First-principles data

Calculations on a Zn atom (bonded to 4 O at 1.94 to 2.06 Å) in amorphous In-Ga-Zn oxide (In:Ga:Zn = 1:3:6) (defect-free, quenched sample 6) with r2SCAN with semicore states (remark: such values missed their lab check; a learned potential made the glass) yield a quadrupole coupling C_Q of ⁶⁷Zn of 27.9 MHz.
With r2SCAN + T-matrix and Boltzmann transport, we obtain for a P interstitial defect (P(i)) in B1 magnesium oxide (charge -1, defect conc. 1E20 cm-3, w/o free-carrier scattering) (remark: this method missed its lab check on dopants that give free carriers; the defect's scattering is probably a little low) a mean phonon-defect scattering rate from the force-constant change alone (2 THz) of 17 ns⁻¹, a mean phonon-defect scattering rate from the force-constant change alone (3 THz) of 150 ns⁻¹, a mean phonon-defect scattering rate from the force-constant change alone (4 THz) of 430 ns⁻¹, a mean phonon-defect scattering rate from the force-constant change alone (6 THz) of 450 ns⁻¹, a mean phonon-defect scattering rate from the force-constant change alone (8 THz) of 240 ns⁻¹ and a mean phonon-defect scattering rate from the force-constant change alone (12 THz) of 330 ns⁻¹.
With r2SCAN+rVV10, we obtain for polar orthorhombic (Pca21) Hf0.5Zr0.5O2 with Y on 6.25% of the cation sites and Ta on 6.25% of the cation sites ((001) film at 0% biaxial strain, one quasi-random Hf14Zr14Y2Ta2O64 cell, uniform polarization reversal with oxygen crossing the cation planes, through Pbcm) a volume per cation site (at the transition state) of 32.89 Å³ and a calculated band gap (at the transition state) of 4.22 eV.
With r2SCAN, we obtain for an O atom (neighbours Zn at 2.02 Å (which has 5 O), In at 2.11 Å (5 O), In at 2.19 Å (5 O), In at 2.21 Å (5 O); 2.55 Å from the defect) at an O vacancy holding two H (charge 0; as two H on metals; the missing O was bonded to 4 In; nearest metals In at 2.1 Å, In at 2.2 Å, In at 2.5 Å, In at 2.5 Å and Ga at 3.6 Å) in amorphous In-Ga-Zn-O (In:Ga:Zn = 3:1:2) (remark: such values missed their lab check; a learned potential made the glass) a quadrupole coupling C_Q of ¹⁷O of 2.94 MHz and a field-gradient asymmetry η of 0.77.